{"formula": "tantalum metal", "sg": "Im-3m", "case": "free-standing 1.24 nm diameter [111] nanowire, periodic cell containing 19 atoms", "xc": "RPBE on rescaled r2SCAN geometries", "remark": "not checked against measurements", "E − E_bulk per atom at 0 K [eV per atom]": 0.876, "excess energy per unit nominal surface area at 0 K [J/m²]": 2.35}
{"formula": "IrAl intermetallic", "sg": "Pm-3m", "case": "free-standing 0.57 nm diameter [111] nanowire, 10 atoms per unit cell, composition Al₅Ir₅", "xc": "RPBE on rescaled r2SCAN geometries", "remark": "not checked against measurements", "E − E_bulk per atom at 0 K [eV per atom]": 1.371, "excess energy per unit nominal surface area at 0 K [J/m²]": 2.29}
{"formula": "ruthenium metal", "sg": "P6₃/mmc", "case": "free-standing 0.23 nm thick (10-10) film, 2-atomic-layer slab, Ru-terminated on both sides with an unrelaxed first interlayer spacing of 0.78 Å", "xc": "DFT-r2SCAN", "remark": "not checked against measurements; the relaxation wasn't fully converged; magnetic here, unlike the bulk, perhaps spuriously", "E − E_bulk per atom at 0 K [eV per atom]": 2.133, "excess energy per unit nominal surface area at 0 K [J/m²]": 2.96}
{"formula": "tungsten disilicide", "sg": "I4/mmm", "case": "free-standing 1.78 nm thick (101) film, 18-atomic-layer slab, Si-terminated on both sides, unrelaxed spacing of 0.99 Å to the subsurface W layer", "xc": "DFT-r2SCAN", "remark": "not checked against measurements", "E − E_bulk per atom at 0 K [eV per atom]": 0.213, "excess energy per unit nominal surface area at 0 K [J/m²]": 2.26}